First-principles data

According to optB88-vdW, Au4 Br3 I1 S4 (P1) has an energy of mixing from AuSBr and AuSI in the P-1 structure of 0.620 meV/atom.